Computed values

KAg3Cu2S3 [P63/mcm] by r2SCAN+rVV10 => density 5.54 g/cc, energy above the lowest-energy combination of other phases 29 meV/atom, cohesive energy per atom 3.50 eV atom⁻¹, electronic density of states at the Fermi level N(EF) 0.03 per eV per atom